HSE06 on r²SCAN geometries run on amorphous InGaZnO4, Ga atom (bonded to 5 O; to 4 O without the defect; 2.59 Å from the defect) at an O vacancy with one H 2.6 Å away (charge -1; as H on metal; the missing O was bonded to 1 In, 1 Ga and 1 Zn; the metals nearest to the vacant site are In at 1.5 Å, Ga at 1.6 Å, Ga at 2.6 Å, Ga at 3.5 Å and Ga at 3.6 Å) (remark: such values missed their lab check; a learned potential made the glass; the structure isn't a minimum in HSE06; metals trap two of the electrons, and in HSE06 such forms are almost never as stable as charge +1) finished: quadrupole coupling C_Q of ⁷¹Ga = 31.2 MHz
DFT-HSE06 run on m-hafnium(IV) oxide, W–Si complex (W_Hf–Si_Hf), net spin 2 μB at charge 0 and 1 μB at charge -1, in a metastable form at charge -1 (remark: the host also self-traps holes; such energies were too low in their lab check) finished: vertical emission energy if radiative (hole capture at charge -1) = 3.99 eV
DFT-r2SCAN run on non-crystalline In–Ga–Zn oxide with [In]:[Ga]:[Zn] = 5:1:3, O atom (bonded to 3 In and 1 Ga; 3.17 Å from the defect) at an O vacancy holding two H (charge +2; as one H on metal and a hydroxyl; the missing O was bonded to 2 In and 2 Zn; nearest metals In at 1.9 Å, Zn at 2.1 Å, Zn at 2.2 Å, In at 2.6 Å and Zn at 3.7 Å) (remark: not checked against measurements; a learned potential made the glass; without the cell's charged background, about 0.2 eV higher per unit of positive charge; with the core hole its sign may differ) finished: initial-state O 1s binding-energy shift (relative to its element's mean in the defect-free film) = 0.04 eV, initial-state O 1s binding-energy shift (relative to the same atom without the defect) = 0.09 eV
DFT (LDA) run on perovskite BaZrO3 with 1 Al for Zr and 1 F for O in 8 formula units, lowest arrangement found, stress-free, space group P4, pseudocubic axes a ≤ b ≤ c (remark: the same calculation in r2SCAN+rVV10 missed its lab check; its symmetry isn't settled) finished: soft-mode frequency along a = 117 cm-1, soft-mode frequency along b = 117 cm-1, soft-mode frequency along c = 105 cm-1, soft-mode share of the ionic permittivity along a = 0.16, soft-mode share of the ionic permittivity along b = 0.16, soft-mode share of the ionic permittivity along c = 0.25
ωB97M-V/SMD//B3LYP-D4 run on second transition state in the aqueous cleavage of the Si-Si bond of SiF3-Si(SiH3)(GeH3)2 (a cluster model of SiGe) by F⁻, 3 further explicit waters, etchant at 1 mol/L, associative path; at this point: Si-O forms finished: Si-Si Wiberg bond order (bond to the leaving group) = 0.83, intrinsic atomic orbital charge on the central Si = 1.72 e, intrinsic atomic orbital charge on the leaving Si = -0.15 e, Si-O Wiberg bond order (forming bond) = 0.11
harmonic transition-state theory on RPBE//rev-vdW-DF2 run on reaction Rh(cod)(Cp)* → Rh(cyclo[CCHCHCHCH])(cod)* + H* on Rh(211) precovered with 7.9 O per nm², 1.78 nm² cell, cod: 1,5-cyclooctadiene (remark: the surface itself rearranges; the layer rearranges into a higher form than its reference, and a lower one may exist; may be too fast, as any rise to the separated fragments isn't counted) finished: log10 of the reaction probability per collision from the gas (300 °C, if the layer doesn't block it) = -33.6
PBEsol at r²SCAN's lattice run on m-zirconium(IV) oxide, Si–N complex (Si_Zr–N_O), charge -1, at a 4-fold site of O, C1 symmetry, local vibrational mode: the 2nd highest of 3 (remark: its lab check passed, but had no case like this; may lie within the host's longitudinal optical band) finished: harmonic wavenumber = 805 cm-1
rev-vdW-DF2 run on H₂ adsorbate on Al/Cu-terminated η2-CuAl(001) slab (axes b < c < a) (remark: this method missed its lab check on binding energies) finished: harmonic free energy of adsorption at 10 Pa (200 °C) = 0.68 eV, harmonic free energy of adsorption at 10 Pa (300 °C) = 0.83 eV, harmonic free energy of adsorption at 10 Pa (400 °C) = 0.96 eV
RPBE//r²SCAN+rVV10 run on Ge(111), with one H on each top Ge atom, after adsorbing 6.4 H per nm², reaction 1/2 H2(g) → H(surface), 1.25 nm² cell (remark: r2SCAN+rVV10 missed its lab check on metals; a rebuilt layer, which a real surface needn't reach) finished: mean reaction energy (from zero up to this coverage) = 0.25 eV, mean reaction energy (from 4.8 per nm² up to this coverage) = 0.16 eV
r²SCAN+rVV10 run on Zr-doped Mo(110)/bilayer graphene coincidence interface, one solute atom per 1.12 nm², matched at 16:22 surface cells, rotated by 6.2°, graphene strained by -0.1% and -2.6% (remark: not checked against measurements; an idealized interface, with no sites tried inside the graphene) finished: segregation energy from a substitutional site in bulk Mo (negative if bound) (most stable site) = -1.81 eV
r²SCAN+rVV10 run on free-standing (001) slab of polar orthorhombic (Pca21) ZrO₂ with 6 cation layers, polar axis c, 1×2 cell, with 2 × (OH⁻ added on the positive face and H⁺ added on the negative face), doped with 1 Ta for Zr and 1 N for O per 53 Å² cell, dopants in the outermost cation layer at the polarization's positive face (remark: not checked against measurements; includes a lasting rearrangement of the host) finished: solution energy (taking up monoclinic TaON and giving off monoclinic ZrO2) = -0.637 eV per Ta
CCSD(T)//ωB97X-D3(BJ) run on gas-phase DEA reaction TiCl₃(OAc) + e⁻ → TiCl₂(OAc) + Cl⁻ (remark: not checked against measurements; some of this molecule's thresholds have a large triples correction) finished: thermochemical threshold energy at 0 K = -0.16 eV
RPBE ΔSCF on r²SCAN+rVV10 geometries run on bare Mo(110), F atom (bonded to 3 Mo of the surface; one of 3 alike) of reacted ClF3 (split into Cl (on Mo) and 3 × F (on Mo)), coverage 0.89 per nm² (remark: not checked against measurements; other products may be lower) finished: core-level F 1s binding-energy shift (relative to F bonded to Cl in gaseous ClF3, a mean over 3 such atoms, after adding the adsorbate-free surface's work function) = -3.96 eV
HSE06 on r²SCAN geometries run on non-crystalline In–Ga–Zn oxide with [In]:[Ga]:[Zn] = 1:3:2, O atom (bonded to 1 In, 2 Ga and 1 Zn at 1.83 to 2.33 Å), defect-free, quenched sample 8 (remark: such values missed their lab check; a learned potential made the glass) finished: quadrupole coupling C_Q of ¹⁷O = 2.25 MHz
RPBE//r²SCAN+rVV10 run on HfF4(100), ligand transfer F* + SiCl4 → Cl* + SiFCl3, which hands Cl to a top Hf atom (originally bonded to 6 F; already with 2 Cl in place of as many F), 1.52 nm² cell (remark: not checked against measurements; other bonds change too) finished: reaction energy (from the separated reactants to the separated products) = 0.81 eV, reaction energy (from the separated reactants to the adsorbed products, before desorption) = 1.06 eV, desorption energy of the gaseous product = -0.25 eV
r²SCAN+rVV10//rev-vdW-DF2 run on H₂* dissociation to 2 H* on CH₂CHCH₂/Ir(211) at a coverage of 1.8 CH₂CHCH₂/nm², 1.09 nm² cell (remark: not checked against measurements; it may split as it lands) finished: reaction energy (each species adsorbed separately) = -1.65 eV